Calculated properties

Compound, Space group, Case, Method, Remark, Result
LaCuHf2N4, Cmcm, -, r²SCANh, -, theoretical widest gap in the density of states around EF 1.022 eV; theoretical occupied-unoccupied gap 1.022 eV
Co2CuSn4(0001), R-3m, 8.7 Å thick layer, HSE06, -, vacuum work function 4.2 eV
NbSi3C4, Pm, "neutral silicon vacancy (V_Si) (site 4 of 6), periodic cell with 32 atoms", HSE06, "doubtful: the average over energy may be far from the value at the Fermi level itself, and can even change the other way", average DOS within approximately ±0.4 eV of the Fermi level 0.088 states/eV per atom
LiBaBi, P6_3/mmc, -, revTPSS, doubtful: it includes the strain energy of another functional's geometry, E_f -0.9 eV/atom
ScGe2(0 0 1), Cmcm, 7.6 Å thick layer, r²SCAN+SOC, doubtful: it includes the strain energy of another functional's geometry, surface energy σ 1.1 J m⁻²
Co3NiAs3S5, R3, "neutral S vacancy (site 2 of 3), 24-atom cell", r²SCAN, -, average outward displacement of the defect's nearest neighbors 0.108 angstrom; greatest distance moved by any host atom 0.186 angstrom
Mn2Fe5Al(1 0 0), I4/mmm, 5.8 Å thick layer, r²SCAN, -, theoretical bandgap 0.0 eV
ordered PtS0.8Se1.2, P3m1, "niobium dopant on a platinum site (Nb_Pt) (site 4 of 5), with 20% niobium", r²SCAN+rVV10, -, theoretical occupied-unoccupied gap 0.000 eV
Sc3ZnC, Cmcm, -, r²SCAN, -, E_f -0.5 eV/atom
AuAg5(10-10), P-62m, 4.3 Å thick layer, GAM, doubtful, average DOS within approximately ±0.2 eV of the Fermi level 0.336 states/eV per atom
MnPt2Ni9, -, "(0001) film, about 12 Å thick ({111} on the underlying cubic axes)", HSE06, -, theoretical bandgap 0.0 eV
CaGa2Al(0 0 1), Pnma, 5.6 Å thick layer, r²SCAN, -, ⟨dNN⟩ 2.691 angstrom; film thickness t from the outermost nuclear positions 3.885 angstrom; minimum distance between any two atoms 2.546 angstrom
Pt8CuAg, P4/m, -, r²SCAN, -, transverse elastic wave velocity in the polycrystal 1.744 km/s; elastic Debye temperature θD 237.4 K
ordered Cd0.2Hg0.4Zn0.4Se, F222, "antimony dopant on a selenium site (Sb_Se) (next to 2 Hg and 2 Zn), substitution level 1/15", BEEF-vdW, doubtful: it includes the strain energy of another functional's geometry, substitutional energy 1.7 eV
Zr4NbC4(0 0 1), I4/m, 4.7 Å thick layer, HSE12s, -, average DOS within approximately ±0.2 eV of the Fermi level 0.500 states/eV per atom
La2RuPt3P4, P-4m2, -, PBEsol, -, average DOS within approximately ±0.4 eV of the Fermi level 0.450 states/eV per atom
Ga6P2As3Sb, Pm, -, PBEsol, -, theoretical widest gap in the density of states around EF 0.254 eV; theoretical occupied-unoccupied gap 0.254 eV
Cd4ZnSSe4, R3m, "neutral S interstitial, 30-atom cell", LC-ωPBE, -, theoretical widest gap in the density of states around EF 6.278 eV; theoretical occupied-unoccupied gap 6.278 eV
Y2AuCu4Ga3, P-4m2, "neutral gallium vacancy (V_Ga) (5-fold site), periodic cell with 30 atoms", BEEF-vdW, -, average DOS within approximately ±0.4 eV of the Fermi level 0.550 states/eV per atom
SnGe2Se2Te(1 1 0), Cmc2_1, 11.4 Å thick layer, HSE06, -, theoretical smallest direct gap 1.468 eV
SrIrCoB2(1 0 0), I-4m2, 7.5 Å thick layer, r²SCAN, doubtful, average DOS within approximately ±0.2 eV of the Fermi level 0.376 states/eV per atom
Sr3Sc4O9, R3, "lanthanum dopant on a scandium site (La_Sc) (site 2 of 4), substitution level 1/8", PET-OMat-S (machine-learned potential), -, substitutional energy 0.8 eV
Ca2Au9Sn, C2/m, -, r²SCAN, -, average DOS within approximately ±0.4 eV of the Fermi level 0.354 states/eV per atom
VNbO4, Cmm2, "(100) surface, 6.6 Å film", PBEsol, -, ⟨dNN⟩ 1.874 angstrom; film thickness t from the outermost nuclear positions 6.041 angstrom; minimum distance between any two atoms 1.766 angstrom